At the mBJ level, yttrium sulfide (Y2S3) [Fddd, #70] (biaxially strained by -2% in the (001) plane) shows a theoretical lowest direct bandgap of 2.547 eV. In experiments on unstrained Y2S3 (monoclinic, P21/m), the band gap is 2.58 eV. According to DFT (r2SCAN), Ga2Sc4N3P3 [P3m1] has an electron effective mass of 0.34 m_0. According to SevenNet-l3i5 (machine-learned potential), CaCrIrGe2 [I-4m2, #119] has a lowest optical phonon frequency at Γ (imaginary shown as negative) of 101.9 cm^-1. At the CHGNet 0.3.0 (machine-learned potential) level, LaIrPd [Imma] (+1.5% biaxial strain in the (001) plane) shows an elastic strain energy of 2.633 meV atom⁻¹ and an average in-plane stress (tensile positive) of 1.355 GPa. At the DFT-PBEsol level, Ag2SiSe3 [Cc, #9] shows an atomic volume of 23.9 Å³ per atom. At the PET-OMAD-S (machine-learned potential) level, Sc3O [P6322, #182] shows an atomic volume of 17.1 Å³ per atom. According to AM05, W3AgO8 [C2/m, #12] has an electronic density of states near the Fermi level (within about 0.4 eV) of 0.310 states/eV per atom. According to rVV10, C5H8BrIN2OS [P-1, #2] has a bulk modulus B of 14 GPa. At the hybrid DFT (HSE06) level, As2Ge3S3Te3 [R3m, #160] (at the lattice parameters of Sc2Ge3S3Te3) shows a theoretical band gap of 0.00 eV. At the DFT (LDA) level, GeBi2Sb2Te7 [P-3m1] shows an isotropic shear modulus μ (Hill approximation) of 28.81 GPa, a Young's modulus (Voigt–Reuss–Hill average) of 70.78 GPa, a second-order elastic constant C11 of 89.42 GPa, a second-order elastic constant C12 of 19.84 GPa and a second-order elastic constant C13 of 29.84 GPa. At the SevenNet-0 (machine-learned potential) level, NaCrHfTe4 [Cm, #8] (remark: without LO-TO splitting) shows a highest phonon wavenumber at q = 0 (without LO–TO splitting) of 197 cm^-1. According to rev-vdW-DF2, Sn3Pt2Te10 [P-3m1, #164] has a theoretical band gap of 0.00 eV.